Simulation summary

When As substituting for Te in a sheet of MoTe2 (12.5% As) is calculated with r2SCAN+rVV10 (remark: doubtful), the ionization potential (IP) is 5.09 eV.
We ran DFT-PBEsol on Sc4AlN5 (space group Immm, orthorhombic) and found that its calculated HOMO-LUMO energy gap ΔEHL is 0.137 eV.
We ran DFT (LDA) on the (001) surface of TiVSi4 (space group P2/c) (5.8 Å film) and found that its WF is 4.87 eV.
When a neutral Co-on-Ni antisite in CoNiSi4 (space group R-3m, rhombohedral) (supercell of 48 atoms) is calculated with DFT-PBE, the density of states within about 0.4 eV of the Fermi energy is 0.221 states/eV per atom.
We ran r2SCAN+SOC on neutral interstitial W in NbW2MoS8 (space group P-6m2, hexagonal) (supercell of 36 atoms) (remark: doubtful: the cells may differ in a second way, such as a distortion that only some of them made, so their differences needn't come from the stated change) and found that its density of states within about 0.4 eV of the Fermi energy is 0.353 states/eV per atom.
When Zn incorporated on the Rh sublattice in IrRhAl4 (space group I4/mmm, tetragonal) (substituted fraction x = 1/4) is calculated with DFT-PBE, the substitutional energy is 2.64 eV.
We ran WC on Sn substituting for Ga in InGaNSb (space group P3m1) (25% Sn) and found that its density of states within about 0.4 eV of the Fermi energy is 0.257 states/eV per atom.
When Cl incorporated on the O sublattice in cubic ReO3 (space group Pm-3m, cubic) (substituted fraction x = 1/24) is calculated with DFT-PBEsol (remark: doubtful), the density of states within about 0.4 eV of the Fermi energy is 0.286 states/eV per atom.
When InAl3N4 (space group Pm, monoclinic) is calculated with DFT-PBE, the a is 5.233 angstrom, the b-axis length is 3.221 angstrom and the c lattice constant is 5.631 angstrom.
When Zr incorporated on the Hf sublattice in HfTa2NbN4 (space group P-6m2, hexagonal) (substituted fraction x = 1/4) is calculated with DFT-PBEsol, the a is 2.985 angstrom, the c lattice constant is 11.04 angstrom, the mean dopant–neighbour distance over the 6 closest atoms is 2.258 angstrom and the change in average atomic volume is 0.176 %.
When a sheet of HfSSe (space group P3m1) (2 layers) is calculated with DFT (LDA) (remark: doubtful), the EA is 5.30 eV.
We ran PET-OMat-S (machine-learned potential) on the GaAlAsSb(010) surface (space group Cm, monoclinic) (6.3-Å-thick slab) and found that its surface formation energy is 0.50 J m-2.